According to r2SCAN+rVV10, the etch step (*CH2)2(*O)SiF + H(g) → (*CH2)(*O)SiF• + *CH3 (H• breaking the Si-C back bond, from the C side; CH2 in place of two of the site's O neighbours) on α-cristobalite SiO2(101) with a single-silanol density of 4.9 × 10^14 cm⁻² (A = 1.63 nm² per surface cell) (remark: the product probably lies well above its usual form) has a length of the new C-H bond in the product of 1.10 Å.